| formula | space group | case | functional | remark | result |
|---|---|---|---|---|---|
| reaction Ru(CH2CHCHCH2)(PhEt)* → Ru(CH2CHCHCH)(PhEt)* + H* on Ru(10-15) precovered with 5.9 O per nm² | - | 1.69 nm² cell, PhEt: ethylbenzene | optB88-vdW//rev-vdW-DF2 | the same calculation in rev-vdW-DF2 missed its lab check on clean surfaces' barriers; the layer rearranges into a higher form than its reference, and a lower one may exist; the search may have missed a lower arrangement of the layer | forward barrier Ea,fwd, referenced to the adsorbed reactant 0.70 eV; transition-state energy referenced to the vapour-phase reactant -2.27 eV |
| ordered inverse spinel Zn2SnO4 | P4122 | substitutional indium on the tin site | DD-RSH-CAM | a charge may not be stable; the host's gap may be too wide; this method missed its lab check | (0/−) CTL above the VBM 1.90 eV; (0/−) CTL below the CBM 2.88 eV |
| a-InGaZnO4 (6.9 OH/nm²) | - | band of the antisymmetric Zn-O stretch of O bonded to Al and two Zn (mixed with the skeletal bend at Al bonded to two Cl and two O; one mode per cell) at the reacting site before the step O-AlCl2* + H2O → O-AlCl(OH)* + HCl (earlier: AlCl3 monomer binds at O-H and loses Cl as HCl), 1.2 nm² surface cell | rev-vdW-DF2 | one small patch, and a learned potential made the glass | average interatomic distance in the bonds that stretch 1.948 Å |
| wurtzite GaN | P63mc | substitutional silver on the gallium site, charge -1, spin 1/2, about C3v symmetry, nucleus: Ga with 4 N at 1.92 to 1.96 Å, 1.92 Å from the atom with the most spin, mean of 3 alike | hybrid DFT (HSE06) | - | ⁶⁹Ga quadrupolar coupling constant CQ 9.01 MHz; EFG asymmetry parameter η 0.49; spin-up minus spin-down electron count in the atom's Voronoi cell -0.002 electrons; s-orbital spin population in the atom's PAW sphere -0.003 electrons; l = 1 component of the spin population in the atom's PAW sphere -0.005 electrons; d-orbital spin population in the atom's PAW sphere 0.005 electrons |
| 2H-WS2 | P63/mmc | Cl on S's site next to interstitial H, 2H polytype, at the measured lattice, charge -1, Cs symmetry, local vibrational mode: the 3rd highest of 5 | hybrid DFT (HSE06) | - | harmonic vibrational frequency 880 cm-1 |
| amorphous Ga-Zn oxide (Ga:Zn = 2:1) | - | O atom (neighbours Ga at 1.80 Å (which has 4 O), Ga at 1.81 Å (4 O), Zn at 1.94 Å (4 O); 2.79 Å from the defect) at an O vacancy (charge +2; the missing O was bonded to 2 Ga and 1 Zn; nearest metals Zn at 2.2 Å, Ga at 2.7 Å, Ga at 3.3 Å, Ga at 3.5 Å and Zn at 3.5 Å) | LAK on r²SCAN geometries | such values missed their lab check; a learned potential made the glass | ¹⁷O quadrupole coupling constant (C_Q) 4.45 MHz; EFG asymmetry parameter η 0.49 |
| a-HfO2/a-InGaZn4O7 stack | - | O atom (bonded to 1 H at 1.00 Å and 2 Hf at 2.07 to 2.21 Å; bonded to the added H; 2.2 Å into the amorphous HfO2 from the interface) at an O vacancy with added 2 H (charge +4; 1.8 Å into the amorphous HfO2 from the interface) in a stack | HSE06 ΔSCF | atoms' shifts narrowly missed their lab check; one small model of the interface; includes a wider rearrangement of the stack; the passivant doesn't stay bonded at the defect | O 1s binding energy shift relative to the average inside the defect-free amorphous HfO2 2.43 eV |
| rhombohedral BaTiO3 | R3m | Be on Ba's site | DD-RSH-CAM | the carriers may be the host's own; a charge may not be stable | maximum stable charge state, q_max 2 e |
| the gas-phase dissociative electron attachment e⁻ + As(NHMe)3 → As(NHMe)2⁻ + NHMe | - | - | B2GP-PLYP-D3(BJ)//ωB97X-D3(BJ) | not checked against measurements | 0 K thermochemical threshold energy 1.99 eV |
| single Ar atom inserted into amorphous Ru50Ta50 | - | average over simulation cells, zero-point energy not included | RPBE on rescaled r²SCAN geometries | not checked against measurements; a site's energy may be too low, if the glass itself settled; a most stable site has a host atom moved to another place, and a lower one may have been missed; the chain of hops may not join up in DFT; for H in metallic glasses such barriers are mostly above the measured ones; a learned potential made the glass | diffusion activation energy 2.56 eV |
| hydroxylated monoclinic ZrO2 (-111) facet with 4.5 μ-OH groups per nm² | - | surface O atom (bonded to H and Zr, and to P of the adsorbate; 0.5 Å above the adsorbate-free surface's top heavy atom) beside reacted PCl3 (split into ClP (on O) and 2 × Cl (on Zr)), areal coverage of 0.75 per square nanometer | r²SCAN ΔSCF on r²SCAN+rVV10 geometries | its lab check passed, but had no case like this; other products may be lower | EB(O 1s) (adsorbate-free surface E_vac = 0, calibrated to one experimental line) 537.78 eV; XPS chemical shift of O 1s from the substrate component 3.11 eV; O 1s initial-state shift vs. the substrate line 1.98 eV; final-state (screening) contribution to the O 1s binding energy shift from the substrate line 1.13 eV |
| bare W(110) surface | - | surface W atom (bonded to 10 W, and to W and Cl of the adsorbate; 0.1 Å above the adsorbate-free surface's top heavy atom; one of 4 alike) beside the adsorbed product of the step WCl4* → WCl3* + Cl* (earlier: WCl5 dissociates at its bond to Cl), areal coverage of 0.88 per square nanometer | PBEsol ΔSCF on r²SCAN+rVV10 geometries | its lab check passed, but had no case like this; the product may have lower forms | W 4f7/2 core-level binding energy relative to EF (calibrated against one experimental peak) 31.22 eV; XPS chemical shift of W 4f7/2 from the substrate component -0.18 eV |
| the aqueous cleavage of the Ge-O bond of Ge(OH)3-OGe(OH)3 (a cluster model of GeO2) by HF | - | 2 further explicit waters, etchant at 1 mol/L, associative path | ωB97M-V/SMD//B3LYP-D4 | this method missed its lab check | effective activation Gibbs energy at 25 °C (maximum rise above the lowest preceding minimum, reactants included) 40.3 kJ mol⁻¹; decadic logarithm of the Eyring–Polanyi rate per bond in s⁻¹ at 25 °C with etchant at 1 mol dm⁻³ 5.7; log_10 of the second-order transition-state theory rate constant per bond in M⁻¹ s⁻¹ (25 °C, dilute limit) 5.7 |
| amorphous InGaO_x (In/Ga = 1/1) | - | O atom (bonded to 1 In and 2 Ga at 1.89 to 2.11 Å), pristine, quenched model 8 | DFT (r2SCAN) | such values missed their lab check; a learned potential made the glass | ¹⁷O quadrupole coupling constant (C_Q) -2.90 MHz; EFG asymmetry parameter η 0.67 |
| non-crystalline In–Ga–Zn oxide with [In]:[Ga]:[Zn] = 3:1:2 | - | O atom (bonded to 2 In, 1 Ga and 1 Zn; 3.49 Å from the defect) at an O vacancy (charge 0; the missing O was bonded to 4 In; nearest metals In at 2.0 Å, In at 2.1 Å, In at 2.2 Å, In at 2.6 Å and Ga at 3.5 Å) | LAK on r²SCAN geometries | such values missed their lab check; a learned potential made the glass; includes a lasting rearrangement of the glass | ¹⁷O quadrupole coupling constant (C_Q) 2.21 MHz |
| Ti3AlC–monoclinic HfO2–Ti3AlC junction with all three layers (001)-oriented | - | Ti atom (bonded to 1 O at 2.03 Å, 1 H at 2.06 Å, 1 C at 2.13 Å and 3 Al at 2.71 to 3.05 Å; bonded to the added H; in the electrode's outer plane) at interstitial H (1.8 Å into the monoclinic HfO2(001) from the electrode's outer plane) in a stack | LAK ΔSCF on r²SCAN geometries | atoms' shifts narrowly missed their lab check; one small model of the interface; the stack's own moments are left out | Ti 2p3/2 BE (vs. EF, calibrated to one measured line) 454.52 eV; ΔEB(Ti 2p) relative to the electrode-interior average without the defect 0.41 eV |
| Zr-site Hf in amorphous Zr41Si11N48 | - | site average | DFT (r2SCAN) | not checked against measurements; a learned potential made the glass; sites were chosen for an easy hop of the host's atom | solute–vacancy binding energy for an adjacent Zr vacancy (positive = attraction) -0.03 eV; ΔE‡ for the hop into a neighboring Zr vacancy 2.15 eV; activation energy of the vacancy hop relative to that of Zr itself (difference in barriers minus vacancy binding) 0.21 eV |
| beta-Si3N4 (0001) surface, 6.0 NH2/nm² + 6.0 NH/nm² | - | reaction N-H* + Co(iPr-amd)2 → N-Co(iPr-amd)* + HiPr-amd (first ligand exchange; iPr-amd = N,N'-diisopropylacetamidinato), 1.50 nm² supercell | r²SCAN+rVV10 | - | TS distance between the H and N atoms that become bonded 1.28 Å; TS distance between the Co and N atoms that become bonded 2.15 Å; d(N–H) at the TS (bond cleaved) 1.32 Å; R(Co-N) in the transition-state geometry, shorter of the two bonds broken 2.03 Å; transition-state interatomic distance of the Co–N bond broken in the reaction, larger of two values 3.00 Å; νi(TS), lower bound 1082 cm-1 |
| zinc-blende ZnS | F-43m | S on Zn's site, in its lowest form at each charge | DD-r²SCAN | not checked against measurements | ΔV_rel (q = +1, EF = EV) 15.5 Å3; relaxation volume in charge state +1 with the Fermi level at the conduction band minimum 25.4 Å3; lower bound over defect orientations of the formation energy change per unit tensile biaxial strain in the (001) plane, charge +1, Fermi level at VBM -87 meV/%; maximum dE_f/dε over defect orientations for biaxial tensile strain in the (001) plane, q = +1, EF at the VBM -11 meV/%; strain derivative of the defect formation energy for uniaxial stress along [110] (tensile strain positive), charge state +1, EF at the VBM, minimum over defect orientations -49 meV/%; formation energy change per unit tensile strain under [110] uniaxial stress, highest value over orientations, q = +1, EF at the valence band maximum 37 meV/% |
| layered hexagonal (held flat) Al0.75Sc0.25N with Zn on 8.33% of the cation sites and Hf on 8.33% of the cation sites | - | stress-free, one quasi-random Al28Sc12Hf4Zn4N48 cell | r²SCAN+rVV10 | - | average volume per cation 22.30 Å3; ratio of lattice constants c/a 1.261 |
| bare ZrN(100) | - | ordered monolayer of the amine C12H27N (R-NH2 → RNH2*, R = dodecyl), 4.77 molecules per nm², 1 per cell | rev-vdW-DF2 | this kind of calculation missed its lab check; such tilts were far too large | angle between the chain axis and the surface normal 28 deg |
| cubic Y2O3 | Ia-3 | Cl on O's site, net spin 0 μB at charge +1 and 1 μB at charge 0 | DFT (r2SCAN) | the host also self-traps holes; such energies were too low in their lab check | vertical emission energy for recombination of a valence band hole with the defect in charge state 0 2.85 eV |
| amorphous GaZnO_x (Ga/Zn = 5/1) | - | Ga atom (bonded to 4 O; 3.26 Å from the defect) at an O vacancy holding two H (charge 0; as two H on metals; the missing O was bonded to 3 Ga; nearest metals Ga at 1.7 Å, Ga at 1.9 Å, Ga at 2.0 Å, Ga at 3.2 Å and Zn at 3.2 Å) | DFT (r2SCAN) | such values missed their lab check; a learned potential made the glass; includes a lasting rearrangement of the glass; the sign means little, as η is near 1 | ⁷¹Ga QCC (C_Q) -21.2 MHz; EFG asymmetry parameter η 0.92 |
| Si–O bond cleavage in Si(OH)F2-OSiH3 (a cluster model of SiO2) by OH⁻ in aqueous solution | - | plus 4 explicit H2O, etchant conc. 1 M, proceeding associatively | ωB97M-V/C-PCM//B3LYP-D4 | this method missed its lab check | reactant-complex free energy at 25 °C, referenced to the free reactants -41.7 kJ mol⁻¹; Gibbs free energy of the first transition state (Si-O bond formation and H transfer) relative to the separated reactants at 25 °C 10.9 kJ mol⁻¹; G_rel of the 1st intermediate (adduct, T = 25 °C, referenced to separated reactants) 7.8 kJ mol⁻¹; Gibbs free energy of the second intermediate (adduct) relative to the separated reactants at 25 °C -57.0 kJ mol⁻¹; ΔG(TS3, Si–O cleavage) vs. separated reactants at 25 °C 0.3 kJ mol⁻¹; Gibbs free energy of the product complex relative to the separated reactants at 25 °C -32.2 kJ mol⁻¹ |